First-principles data

r²SCAN with HSE06's opening run on amorphous-SiO2/mostly crystalline HfO2 interface with an oxide layer of In and Nb in a 50:50 ratio (remark: a learned potential made the glass) finished: theoretical slab gap = 4.130 eV
r²SCAN with HSE06's opening run on amorphous-SiO2/mostly crystalline HfO2 interface with an oxide layer of La and Tm in a 50:50 ratio (remark: a learned potential made the glass; 4f levels left out) finished: theoretical slab gap = 5.004 eV
r²SCAN with HSE06's opening run on amorphous-SiO2/mostly crystalline HfO2 interface with an oxide layer of Gd and Ta in a 50:50 ratio (remark: a learned potential made the glass; 4f levels left out) finished: theoretical slab gap = 4.801 eV
r²SCAN with HSE06's opening run on amorphous SiO2/largely crystalline HfO2 with an oxide layer of 75% Lu and 25% Ho (remark: a learned potential made the glass; 4f levels left out) finished: theoretical slab gap = 4.920 eV
r²SCAN with HSE06's opening run on amorphous-SiO2/mostly crystalline HfO2 interface with an oxide layer of Ge and Sr in a 50:50 ratio (remark: a learned potential made the glass) finished: theoretical slab gap = 4.756 eV
r²SCAN with HSE06's opening run on amorphous-SiO2/mostly crystalline HfO2 interface with an oxide layer of Mg and Pr in a 75:25 ratio (remark: a learned potential made the glass; 4f levels left out) finished: theoretical slab gap = 4.899 eV
r²SCAN with HSE06's opening run on amorphous-SiO2/mostly crystalline HfO2 interface with an oxide layer of Lu and Nb in a 50:50 ratio at a dose of 3.6×10¹⁴ cations per cm² (remark: a learned potential made the glass; this method failed its lab check) finished: theoretical slab gap = 4.542 eV
r²SCAN with HSE06's opening run on amorphous-SiO2/mostly crystalline HfO2 interface with an oxide layer of Sc and In in a 75:25 ratio (remark: a learned potential made the glass) finished: theoretical slab gap = 4.730 eV